Computed values

PbHfO3 in P21/m by PBEsol → shear modulus (Hill average) 51.04 GPa, Young's modulus (Hill average) 128.2 GPa, Poisson's ratio (Hill average) 0.256, longitudinal speed of sound in a polycrystal 3.981 km/s, transverse speed of sound in a polycrystal 2.281 km/s
alpha-boron, external pressure of 5 GPa by PET-OMAD-S (machine-learned potential) → shear modulus (Hill average) 218.5 GPa, Young's modulus (Hill average) 486.5 GPa, elastic constant C11 477.8 GPa, elastic constant C12 67.83 GPa, elastic constant C13 52.42 GPa, elastic constant C33 592.7 GPa; vs experiment: B (phase not stated) at ambient pressure: shear modulus 201 GPa (ceramic, ultrasonic velocity), Young's modulus 441 GPa (approximate)
Y2HfTiN2O4 in C2 by MACE-MPA-0 (machine-learned potential) → shear modulus (Hill average) 83.94 GPa, Young's modulus (Hill average) 218.5 GPa, highest zone-centre vibration of the computed cell 831.1 cm⁻¹, Poisson's ratio (Hill average) 0.302, longitudinal speed of sound in a polycrystal 6.721 km/s, transverse speed of sound in a polycrystal 3.583 km/s
WB2 (tungsten diboride) in Pmmn by PET-OMAD-S (machine-learned potential) → shear modulus (Hill average) 186.2 GPa, Young's modulus (Hill average) 460.4 GPa, Poisson's ratio (Hill average) 0.236, longitudinal speed of sound in a polycrystal 6.680 km/s, transverse speed of sound in a polycrystal 3.926 km/s, elastic Debye temperature 613.6 K
ZrTiZn in I4mm by PET-OMat-S (machine-learned potential) → shear modulus (Hill average) 45.81 GPa, Young's modulus (Hill average) 118.7 GPa, elastic constant C11 147.0 GPa, elastic constant C12 62.44 GPa, elastic constant C13 81.83 GPa, elastic constant C33 127.0 GPa
AlVO4 in C2/m by SevenNet-l3i5 (machine-learned potential) → shear modulus (Hill average) 53.36 GPa, Young's modulus (Hill average) 142.1 GPa, Poisson's ratio (Hill average) 0.332, longitudinal speed of sound in a polycrystal 7.857 km/s, transverse speed of sound in a polycrystal 3.945 km/s, elastic Debye temperature 584.3 K
rock-salt LaSe in Fm-3m by PET-OMAD-S (machine-learned potential) → shear modulus (Hill average) 18.89 GPa, Young's modulus (Hill average) 52.79 GPa, elastic constant C11 181.2 GPa, elastic constant C12 37.68 GPa, elastic constant C44 4.12 GPa, Poisson's ratio (Hill average) 0.397
AuPbBi in F-43m by MACE-MPA-0 (machine-learned potential) → shear modulus (Hill average) 9.59 GPa, Young's modulus (Hill average) 27.08 GPa, elastic constant C11 77.07 GPa, elastic constant C12 38.51 GPa, elastic constant C44 5.76 GPa, Poisson's ratio (Hill average) 0.412
MgCdZn2Se4 in I-42m by MACE-MPA-0+D3(BJ) (machine-learned potential) → shear modulus (Hill average) 18.57 GPa, Young's modulus (Hill average) 50.02 GPa, elastic constant C11 66.34 GPa, elastic constant C12 47.08 GPa, elastic constant C13 47.94 GPa, elastic constant C33 70.81 GPa
ordered MgS0.2Se0.8 in Immm by PBEsol → shear modulus (Hill average) 46.02 GPa, Young's modulus (Hill average) 112.4 GPa, Poisson's ratio (Hill average) 0.221, longitudinal speed of sound in a polycrystal 5.693 km/s, transverse speed of sound in a polycrystal 3.407 km/s
MgHg2Zn3S6 in Cm by SevenNet-0 (machine-learned potential) → shear modulus (Hill average) 21.07 GPa, Young's modulus (Hill average) 56.21 GPa, Poisson's ratio (Hill average) 0.334, longitudinal speed of sound in a polycrystal 4.144 km/s, transverse speed of sound in a polycrystal 2.069 km/s, elastic Debye temperature 243.4 K
CsRbCa2Bi2 in P4mm by MACE-MPA-0 (machine-learned potential) → shear modulus (Hill average) 8.63 GPa, Young's modulus (Hill average) 21.96 GPa, elastic constant C11 32.08 GPa, elastic constant C12 7.40 GPa, elastic constant C13 11.18 GPa, elastic constant C33 21.66 GPa
Ag2CdGeSeTe3 in Cm by SG4 → shear modulus (Hill average) 13.19 GPa, Young's modulus (Hill average) 35.88 GPa, Poisson's ratio (Hill average) 0.361, longitudinal speed of sound in a polycrystal 3.164 km/s, transverse speed of sound in a polycrystal 1.478 km/s, elastic Debye temperature 160.0 K
MgCdZn5S7 in R3m by MACE-MPA-0 (machine-learned potential) → shear modulus (Hill average) 24.75 GPa, Young's modulus (Hill average) 65.79 GPa, elastic constant C11 104.8 GPa, elastic constant C12 45.41 GPa, elastic constant C13 38.76 GPa, elastic constant C33 121.9 GPa
ordered InP0.2Sb0.8 in I-4 by PBEsol → shear modulus (Hill average) 22.27 GPa, Young's modulus (Hill average) 57.62 GPa, elastic constant C11 71.38 GPa, elastic constant C12 31.28 GPa, elastic constant C13 36.62 GPa, elastic constant C33 66.63 GPa
MgCd2S2Se in I-4m2 by r2SCAN → shear modulus (Hill average) 17.31 GPa, Young's modulus (Hill average) 47.21 GPa, elastic constant C11 87.70 GPa, elastic constant C12 35.92 GPa, elastic constant C13 51.10 GPa
LaNbSe4 in C2/c by PBEsol → shear modulus (Hill average) 21.52 GPa, Young's modulus (Hill average) 57.77 GPa, Poisson's ratio (Hill average) 0.342, longitudinal speed of sound in a polycrystal 3.898 km/s, transverse speed of sound in a polycrystal 1.911 km/s, elastic Debye temperature 216.5 K
Hg5S4Te in R3m by PET-MAD-S 1.6 (machine-learned potential) → shear modulus (Hill average) 13.14 GPa, Young's modulus (Hill average) 36.21 GPa, elastic constant C11 68.91 GPa, elastic constant C12 43.78 GPa, elastic constant C13 35.30 GPa, elastic constant C33 80.55 GPa
AuCuInGaTe4 in I-4 by PBEsol → shear modulus (Hill average) 20.57 GPa, Young's modulus (Hill average) 54.64 GPa, elastic constant C11 70.67 GPa, elastic constant C12 45.14 GPa, elastic constant C13 44.12 GPa, elastic constant C33 68.76 GPa
CaRhCoP2 in I-4m2 by MACE-MPA-0 (machine-learned potential) → shear modulus (Hill average) 60.60 GPa, Young's modulus (Hill average) 152.9 GPa, elastic constant C11 212.3 GPa, elastic constant C12 66.73 GPa, elastic constant C13 70.37 GPa, elastic constant C33 139.9 GPa
V3CrRu4 in Im-3m by r2SCAN (remark: doubtful) → shear modulus (Hill average) 113.0 GPa, Young's modulus (Hill average) 294.4 GPa, highest zone-centre vibration of the computed cell 275.5 cm⁻¹, Poisson's ratio (Hill average) 0.302, longitudinal speed of sound in a polycrystal 6.506 km/s, transverse speed of sound in a polycrystal 3.463 km/s
ordered MgS0.25Te0.75 in R3m by PET-OMAD-S (machine-learned potential) → shear modulus (Hill average) 11.94 GPa, Young's modulus (Hill average) 32.42 GPa, elastic constant C11 56.66 GPa, elastic constant C12 29.09 GPa, elastic constant C13 26.56 GPa, elastic constant C33 63.92 GPa
ScAgSe2 in P-421m by PET-OMAD-S (machine-learned potential) → shear modulus (Hill average) 31.57 GPa, Young's modulus (Hill average) 80.96 GPa, elastic constant C11 100.5 GPa, elastic constant C12 41.96 GPa, elastic constant C13 49.73 GPa, elastic constant C33 76.63 GPa
Co9CuPd2 in Immm by MACE-MPA-0 (machine-learned potential) → shear modulus (Hill average) 90.24 GPa, Young's modulus (Hill average) 232.7 GPa, highest zone-centre vibration of the computed cell 228.2 cm⁻¹, energy of mixing from Co3Pd and Co3Cu in the I4/mmm structure 6.687 meV/atom, Poisson's ratio (Hill average) 0.289, longitudinal speed of sound in a polycrystal 5.696 km/s
AgZnVO4 in I-4 by LDA → shear modulus (Hill average) 14.57 GPa, Young's modulus (Hill average) 40.95 GPa, elastic constant C11 85.73 GPa, elastic constant C12 56.26 GPa, elastic constant C13 69.16 GPa
SnCuGe in F-43m by PET-OMAD-S (machine-learned potential) → shear modulus (Hill average) 9.61 GPa, Young's modulus (Hill average) 27.67 GPa, elastic constant C11 112.4 GPa, elastic constant C12 58.60 GPa, elastic constant C44 4.00 GPa, Poisson's ratio (Hill average) 0.440
Sr3Ti2GeO9 in P-3m1 by MACE-MPA-0 (machine-learned potential) → shear modulus (Hill average) 109.4 GPa, Young's modulus (Hill average) 269.8 GPa, elastic constant C11 321.0 GPa, elastic constant C12 97.50 GPa, elastic constant C13 89.36 GPa, elastic constant C33 322.5 GPa
Ta5Cu in C2/m by PET-OMat-S (machine-learned potential) → shear modulus (Hill average) 53.07 GPa, Young's modulus (Hill average) 145.3 GPa, Poisson's ratio (Hill average) 0.369, longitudinal speed of sound in a polycrystal 4.072 km/s, transverse speed of sound in a polycrystal 1.855 km/s, elastic Debye temperature 240.4 K
MoPt2Cu in Pmmm by EAM (force field) → shear modulus (Hill average) 55.01 GPa, Young's modulus (Hill average) 151.6 GPa, Poisson's ratio (Hill average) 0.378, longitudinal speed of sound in a polycrystal 4.194 km/s, transverse speed of sound in a polycrystal 1.858 km/s, elastic Debye temperature 257.1 K
CaAl2As2 in R-3m by PBEsol → shear modulus (Hill average) 39.24 GPa, Young's modulus (Hill average) 97.16 GPa, elastic constant C11 124.7 GPa, elastic constant C12 30.53 GPa, elastic constant C13 34.86 GPa, elastic constant C33 107.4 GPa
Pb3HgTe4 in Cmmm by PBEsol → shear modulus (Hill average) 15.69 GPa, Young's modulus (Hill average) 42.30 GPa, Poisson's ratio (Hill average) 0.348, longitudinal speed of sound in a polycrystal 2.782 km/s, transverse speed of sound in a polycrystal 1.343 km/s, elastic Debye temperature 141.8 K
InAlAsBi in P2221 by PBEsol → shear modulus (Hill average) 22.75 GPa, Young's modulus (Hill average) 59.07 GPa, Poisson's ratio (Hill average) 0.298, longitudinal speed of sound in a polycrystal 3.650 km/s, transverse speed of sound in a polycrystal 1.958 km/s, elastic Debye temperature 210.0 K